Computed values

Formula	Space group	Case	Theory	Remark	Result
HfInN2	P4/nmm	2 + 2 superlattice	DFT (PBEsol)	-	volume 12.1 Å³/atom
CdZn2Bi2	P-3m1	-	r2SCAN meta-GGA	-	formation energy 0.10 eV/atom
TiRh4ZnCdAl	P4mm	2 + 2 superlattice	PET-MAD-S 1.6 (machine-learned potential)	-	shear modulus (Hill average) 77.80 GPa; Young's modulus (Hill average) 203.8 GPa; Poisson's ratio (Hill average) 0.310; longitudinal speed of sound in a polycrystal 5.426 km/s; transverse speed of sound in a polycrystal 2.848 km/s; elastic Debye temperature 390.0 K
Ti2Cu5Ni5	Pmmm	1 + 1 superlattice	MACE-MPA-0 (machine-learned potential)	-	bulk modulus 157 GPa
L10 VPt	-	-	TM	-	density of states within about 0.4 eV of the Fermi level 0.799 states/eV per atom
ScAgCuIn	F-43m	-	DFT-LDA	-	density of states within about 0.4 eV of the Fermi level 0.371 states/eV per atom
NbRuCo	P63/mmc	-	MACE-MPA-0 (machine-learned potential)	-	volume 14.1 Å³/atom
Sc2Cu4Al3Ga3	P6/mmm	2 + 2 superlattice	r2SCAN meta-GGA	-	density of states within about 0.4 eV of the Fermi level 0.286 states/eV per atom
NpO2F2	-	sheet, two layers, parallel, O over F	HSE06 hybrid DFT	-	computed band gap 3.57 eV
Lu2SbBi	R-3m	-	PET-MAD-S 1.6 (machine-learned potential)	-	volume 28.4 Å³/atom
LaAg2In2	I4/mmm	-	r2SCAN meta-GGA	-	density 7.840 g/cm³; mean distance to the nearest neighbour 2.918 Å; lattice constant a 4.721 Å; lattice constant c 11.10 Å; mean distance from In to its 5 nearest neighbours 2.746 Å
Pb2CdSnSe2S2	P2/m	2 + 2 superlattice	SOGGA	-	formation energy -0.48 eV/atom
Co8NiPd	Pmmm	1/1 SL	DFT (PBEsol)	-	density 9.726 g/cm³; mean distance to the nearest neighbour 2.414 Å; lattice constant a 2.500 Å; lattice constant b 3.470 Å; lattice constant c 12.53 Å; mean distance from Ni to its 12 nearest neighbours 2.470 Å
Y4C2SeS	R3m	1/1 SL	SCAN	-	electron effective mass 0.29 m_e
SnSeS	Pc	2 + 2 superlattice	DFT (PBEsol)	-	volume 28.9 Å³/atom
CaMg2Se3	P-3m1	-	DFT-LDA	doubtful: it includes the strain energy of another functional's geometry	formation energy -1.62 eV/atom
Sr2FeCuO4	C2/m	2/2 SL	WC	not the ground state	magnetic moment 0.38 μB/atom
ZrRu2SiGe	Pmmn	2 + 2 superlattice	r2SCAN meta-GGA	-	mean distance from Ge to its 5 nearest neighbours 2.397 Å
TiCoNiAl2	Pm	1/1 SL	DFT (PBEsol)	-	formation energy -0.23 eV/atom
HfZrN2O	I4mm	-	DFT (PBEsol)	-	volume 17.3 Å³/atom
In3Ga3As2Sb4	C222	2/2 SL	HSE06 hybrid DFT	-	volume 23.8 Å³/atom
HfAuIn	F-43m	-	RPA@r²SCAN	-	formation energy -0.40 eV/atom
ZrCuSi	Pnma	-	vdW-DF-cx	-	computed band gap 0.00 eV
CsGdSeS	P2/m	1/1 SL	DFT (PBEsol)	-	hole mass (harmonic mean over directions) 0.428 m_e; shear modulus (Hill average) 23.68 GPa; Young's modulus (Hill average) 59.31 GPa; largest spin moment on one atom 6.930 μB; Poisson's ratio (Hill average) 0.253; longitudinal speed of sound in a polycrystal 3.607 km/s
Hf4In	Immm	-	BLYP	-	density of states within about 0.4 eV of the Fermi level 1.070 states/eV per atom
Ca4AgAuO6	C2/m	1/1 SL	OFR2	-	density of states within about 0.4 eV of the Fermi level 0.136 states/eV per atom
MgCu2SnSe4	P-42m	-	DFT (PBEsol)	-	computed band gap 0.00 eV
Po2Bi2S	-	2D form, bilayer, one layer rotated by 180°, Po directly above Po	HSE06+D3	-	ionization potential 5.08 eV
Y4GePTe2	Cmmm	-	DFT-LDA	-	density of states within about 0.4 eV of the Fermi level 0.295 states/eV per atom
Ti2PSe2	-	2D form, bilayer, 0° twist, Se atop Se	rVV10	-	computed band gap 0.00 eV
Ba2Au2GaSn	Pmc21	1/1 SL	HISS	-	density of states within about 0.4 eV of the Fermi level 0.461 states/eV per atom
Ti6CN2	P-31m	-	HSE06 hybrid DFT	-	density of states within about 0.4 eV of the Fermi level 0.466 states/eV per atom; spin polarisation near the Fermi level 3.40 %; largest spin moment on one atom 0.167 μB